{"formula": "Al2InP3", "sg": "I-4m2, no. 119", "case": "+2% (001) biaxial strain", "xc": "PBEsol on HSE06 bands + SOC", "directionally averaged electron mobility at room temperature [cm²/(V s)]": 354.0, "average electron mobility in the strained plane at room temperature [cm²/(V s)]": 458.6, "300 K electron mobility, perpendicular to the plane of strain [cm²/(V s)]": 144.9, "300 K hole mobility μp, avg. over crystal directions [cm²/(V s)]": 91.58, "average μh in the strain plane at room temperature [cm²/(V s)]": 91.28, "μh (300 K, perpendicular to the strained plane) [cm²/(V s)]": 92.17}
{"formula": "BeCdSeTe", "sg": "Pmm2, no. 25", "xc": "PBEsol on HSE06 bands + SOC", "directionally averaged electron mobility at room temperature [cm²/(V s)]": 467.5, "μe along the stress axis at room temperature [cm²/(V s)]": 468.8, "μn (⊥ stress, avg., 300 K) [cm²/(V s)]": 466.9, "300 K hole mobility μp, avg. over crystal directions [cm²/(V s)]": 129.6, "hole mobility along the stress direction at room temperature [cm²/(V s)]": 89.78, "mean hole mobility transverse to the applied stress at room temperature [cm²/(V s)]": 149.5}
{"formula": "B2NP", "sg": "Pmn2_1, no. 31", "case": "[100]–[010] shear strain: +5.4%", "xc": "PBEsol on HSE06 bands + SOC", "directionally averaged electron mobility at room temperature [cm²/(V s)]": 131.2, "300 K hole mobility μp, avg. over crystal directions [cm²/(V s)]": 545.4}
{"formula": "ordered SrSe0.5Te0.5", "sg": "P4/mmm, no. 123", "xc": "PBEsol on HSE06 bands + SOC", "directionally averaged electron mobility at room temperature [cm²/(V s)]": 50.63, "mobility of electrons within the basal plane at room temperature [cm²/(V s)]": 58.38, "mobility of electrons parallel to the c axis at room temperature [cm²/(V s)]": 35.12}